[transition-state theory on r²SCAN+rVV10] bare (111) face of platinum, tricarbonyl(trimethylenemethane)ruthenium adsorbed on a full inhibitor layer of butanethiol (bound by BuSH → C4H9S* + ½ H2; 5.4 per nm²), less one molecule per cell,, surface cell area 1.67 nm² (remark: not checked against measurements; with estimated vibrations): log10 of the molecular desorption rate constant in s⁻¹ at 150 °C = 12.1
[r²SCAN+rVV10 with HSE06 band edges] ZnTe (F-43m), interstitial P (remark: a lower state may be missing): highest stable defect charge state = 1 e, lowest stable charge state = -1 e
[r²SCAN + dilute-defect thermodynamics with r²SCAN vibrations] NbSi₂ (P6₂22, #180), niobium-on-silicon antisite (remark: not checked against measurements): lg c_d at thermal equilibrium, 400 °C, stoichiometric material, c_d per lattice site = -24.7, log10 c_eq (per lattice site) at 400 °C, Nb-rich by 0.2 at.% = -2.7, log10 c_eq (per lattice site) at 400 °C, Si-rich by 0.2 at.% = -45.2
[harmonic transition-state theory on RPBE//rev-vdW-DF2] AlClF* → AlCl* + F* on the Al-terminated Al₃Ta(110) surface: base-10 logarithm of the forward reaction rate constant in s⁻¹ at 200 °C = 6.3, base-10 logarithm of the forward reaction rate constant in s⁻¹ at 300 °C = 7.5, base-10 logarithm of the forward reaction rate constant in s⁻¹ at 400 °C = 8.3, common logarithm of the rate constant of the back reaction in s⁻¹ per site, at 300 °C and unit coverages = 12.9
[RPBE on rescaled rev-vdW-DF2 geometries] Ti in place of one N atom in the top plane of the N-terminated ε-TaN(10-11) surface, off-site relaxation of Ti (remark: the same calculation in rev-vdW-DF2 missed its lab check on pure metals; magnetic, but relaxed without spin; reference state: metastable, as a structure with a displaced host atom lies over 1 eV lower): E_seg (vs. equivalent site 4.8 Å deep, negative when this site is preferred) = -5.46 eV
[RPBE ΔSCF on r²SCAN+rVV10 geometries] adsorbate-free Ru (0001) facet, C atom (bonded to 3 H and C; one of 2 alike) of intact adsorbed Ru(EtCp)2, adsorbed at a surface density of 0.99 × 10¹⁴ per cm² (remark: not checked against measurements; at best metastable, as a reacted form is lower): core-level C 1s binding-energy shift (relative to C bonded to 3 H and C in gaseous Ru(EtCp)2, after adding the adsorbate-free surface's work function) = -0.37 eV
[rev-vdW-DF2] Mo₅Si₃(110)-Si surface carrying an atomic O adlayer, supercell area of 1.01 nm² (remark: the surface itself rearranges): Φ at 19.9 adsorbates per nm² = 5.58 eV, mean Bader charge per adsorbate at 19.9 per nm² = -1.48 e
[harmonic transition-state theory on rev-vdW-DF2] the reaction Mo(CH2CHCH2)Cp(CO)* → MoCp(CO)* + CH2CHCH2* on Mo(111) (remark: this method missed its lab check on barriers; further bonds break past the saddle): base-10 logarithm of the forward reaction rate constant in s⁻¹ at 200 °C = 9.9, base-10 logarithm of the forward reaction rate constant in s⁻¹ at 300 °C = 10.6, base-10 logarithm of the forward reaction rate constant in s⁻¹ at 400 °C = 11.1, common logarithm of the rate constant of the back reaction in s⁻¹ per site, at 300 °C and unit coverages = 7.5
[harmonic transition-state theory on rev-vdW-DF2] the reaction SiI* + H* → HI* + Si* on Ni/Si-terminated NiSi(111) (remark: this method missed its lab check on barriers): log10 of the forward rate constant in site⁻¹ s⁻¹ at 200 °C and unit coverages = -3.5, log10 of the forward rate constant in site⁻¹ s⁻¹ at 300 °C and unit coverages = -0.6, log10 of the forward rate constant in site⁻¹ s⁻¹ at 400 °C and unit coverages = 1.4, common logarithm of the rate constant of the back reaction in s⁻¹ per site, at 300 °C and unit coverages = 11.5
[transition-state theory on rev-vdW-DF2//r²SCAN+rVV10] amorphous Al2O3 with 7.2 OH per nm², reaction O-H* + MoOF4 → O-MoOF3* + HF at a full inhibitor layer of acetylacetone (enol) (bound by Hacac + OH* → C5H7O2* + H2O; 3.6 per nm²), less one molecule per cell,, 1.11 nm² cell, gas at 10 Pa (remark: not checked against measurements; from a constrained structure, not a true saddle; one patch of a glass that a learned potential made; the slab has a lower form; the top may be a constrained point on the way into the layer; with estimated vibrations): E_a(from adsorbed state, 400 °C) in the Arrhenius rate law = 0.71 eV, log10 of the forward rate constant from the adsorbed state (s⁻¹) at 400 °C = 7.9, log k_b (base 10, backward reaction, s⁻¹) at 400 °C = 5.3, log10 of the reactive sticking coefficient at 400 °C = -3.4
[RPBE on r²SCAN+rVV10 geometries] zero-bias junction of FE Hf₀.₅Zr₀.₅O₂(001) (Pca2_1) with Ti-terminated TiN(111) on both sides, 8 cation planes thick, ordered alloy, rock-salt TiN strained to fit the film, abrupt single-domain model, polarization counted from cubic fluorite, with Ti in place of all the outermost cations at its top interface, at the top electrode (remark: the same calculation in r2SCAN+rVV10 missed its lab check; sensitive to spin; includes any change in the interface's bonding): electron barrier change ΔΦ_n upon polarization switching (away from the electrode minus toward it) = 0.59 eV
[harmonic transition-state theory on optB88-vdW//rev-vdW-DF2] the reaction CCHCHCCHO* → CHCHCCHO* + C* on Ir(111) (remark: the same calculation in rev-vdW-DF2 missed its lab check on barriers): base-10 logarithm of the forward reaction rate constant in s⁻¹ at 200 °C = 1.4, base-10 logarithm of the forward reaction rate constant in s⁻¹ at 300 °C = 3.5, base-10 logarithm of the forward reaction rate constant in s⁻¹ at 400 °C = 4.9, common logarithm of the rate constant of the back reaction in s⁻¹ per site, at 300 °C and unit coverages = 4.5
[ωB97M-V without VV10//ωB97X-D3(BJ)] gaseous SnMe3F, name: fluorotrimethyltin (remark: not checked against measurements): orientationally averaged static electronic polarizability = 11.5 Å^3
[r²SCAN+rVV10] Ti-alloyed polar Pca2₁ ZrO₂ with Ti on 6.25% of cation sites, in-plane cell vectors of the polar phase's (111) plane scaled by -3% biaxial strain, own orientation of lowest energy, one special quasi-random Zr₃₀Ti₂O₆₄ cell: effective coordination number around Ti = 6.2, average first-shell bond length of Ti = 2.012 angstrom, effective coordination number around Zr = 6.7, average first-shell bond length of Zr = 2.122 angstrom, effective coordination number around O = 3.4, average first-shell bond length of O = 2.112 angstrom
[TASK on r²SCAN geometries] InP (F-43m) at a substitutional Te doping level of 6.1×10²⁰ cm⁻³ (P-site dopant fraction x = 3.12%), ordered neutral dopants, r2SCAN+rVV10 lattice parameters of the pristine host, spin-orbit coupling neglected (remark: not checked against measurements): electron–dopant coupling strength (RMS matrix element × cell volume, Δk = 0.93 Å⁻¹, 0.90 eV from the CB edge) = 56 eV Å³
[HSE06 on r²SCAN+rVV10 geometries] ZrO₂ in the monoclinic P21/c structure, Sn content 3.12% of cation sites, uncompensated oxygen-vacancy content 1.56% of oxygen sites, fully relaxed Zr₃₁SnO₆₃ supercell, one special quasi-random structure (remark: not checked against measurements): calculated band gap (counting any defect levels) = 3.4 eV
[PBEsol + Boltzmann transport] Mo-terminated A15 Mo3Al(110) with a flat, clean surface, cleaved so that the top layer lies 0.87 Å above the next layer, (Al), 1×1 cell (remark: the same calculation in r2SCAN missed its lab check on pure metals): non-specularity 1 − p of electron scattering (0 if specular) = 0.199, resistivity size-effect coefficient per surface, Δρ × t, thick-film limit, average over current directions = 4.70 μΩ cm nm, surface-scattering contribution to the resistivity–thickness product per surface, thick-film limit, current along [001] = 3.73 μΩ cm nm, surface-scattering contribution to the resistivity–thickness product per surface, thick-film limit, current along [11̄0] = 5.69 μΩ cm nm, drift-momentum loss fraction 1 − p on electron scattering, as calculated before relaxation (specular = 0) = 0.189, resistivity size-effect coefficient per surface, Δρ × t, thick-film limit, diffuse limit (p = 0) = 23.60 μΩ cm nm
[r²SCAN molecular dynamics] graphite(0001), one impact of a neutral 30 eV Ar atom, incident along the normal, on a line that passes 0.70 Å from C at the top and 0.72 Å from C at the top, slab at 0 K, depths below the host's highest atom, negative above it (remark: one trajectory, not a mean): shortest projectile–atom distance in the 71 fs snapshot = 3.09 angstrom, shortest projectile–atom distance in the 96.4 fs snapshot = 2.97 angstrom, shortest projectile–atom distance in the 118 fs snapshot = 2.93 angstrom, shortest projectile–atom distance in the 137.3 fs snapshot = 3.24 angstrom, shortest projectile–atom distance in the 156.9 fs snapshot = 3.84 angstrom
[PBEsol] aluminum vacancy on the Al/Ni-terminated (211) face of NiAl in the CsCl structure, unreconstructed (remark: the same calculation in r2SCAN missed its lab check on pure metals' adatoms): migration energy along [011̄] = 1.18 eV, E_f + E_m, diffusion ∥ [011̄], stoichiometric, 300 °C = 1.92 eV
[r²SCAN+rVV10] NH₂ on Si₀.₅Ge₀.₅(100) where every dimer has OH on its Si atom and H on its Ge atom, these alternating sides along the row, molecularly adsorbed at 0.82 per nm² (remark: not checked against measurements; one random arrangement of the alloy; at best metastable, as a reacted form is lower in r2SCAN+rVV10; a bond of the surface opens): adsorption energy, negative when adsorption is favourable = -2.14 eV
[HSE06 on r²SCAN geometries] melt-quenched amorphous InGaZnO₄ (quench rate 3 K/ps), O atom (bonded to 1 In, 1 Ga and 2 Zn; 3.50 Å from the defect) at an O vacancy holding one H (charge -1; as H on metal; the missing O was bonded to 1 In, 1 Ga and 1 Zn; nearest metals In at 1.7 Å, Ga at 1.8 Å, Zn at 2.1 Å, Zn at 2.8 Å and Ga at 3.1 Å) (remark: such values missed their lab check; a learned potential made the glass; metals trap two of the electrons, and in HSE06 such forms are almost never as stable as charge +1): ¹⁷O quadrupole coupling C_Q (eQV_zz/h) = -1.61 MHz
[r2SCAN] amorphous In-Ga-Zn oxide (In:Ga:Zn = 2:2:1), Ga atom (bonded to 5 O at 1.85 to 2.22 Å), defect-free, quenched sample 5 (remark: such values missed their lab check; a learned potential made the glass): ⁷¹Ga NMR quadrupolar coupling parameter C_Q = -11.9 MHz, EFG asymmetry parameter η = 0.81
[r²SCAN+rVV10//rev-vdW-DF2] transfer of SiCl₂ from adsorbed cyclo[CH(SiCl₂)CHCHCHCH] to the Ni-terminated (100) face of δ-Ni₂Si (axis order b < a < c) to leave adsorbed Cp (remark: not checked against measurements): Δ_rE for separately adsorbed species = 0.26 eV
[r2SCAN] amorphous In-Ga-Zn-O (In:Ga:Zn = 1:2:1), In atom (with a share of the trapped electrons; neighbours O at 2.06, 2.07, 2.26 and 2.32 Å; nearest metal In at 2.92 Å; 5.35 Å from the defect) at interstitial H (charge -1; as a hydroxyl; nearest metals In at 2.5 Å, In at 2.6 Å, In at 2.6 Å, Ga at 2.9 Å and In at 3.0 Å) (remark: such values missed their lab check, which had only other elements; a learned potential made the glass; it may ionize in a larger cell; metals trap two of the electrons, and in HSE06 such forms are almost never as stable as charge +1; includes a lasting rearrangement of the glass): ¹¹⁵In quadrupolar coupling constant C_Q = -294 MHz, EFG asymmetry parameter η = 0.80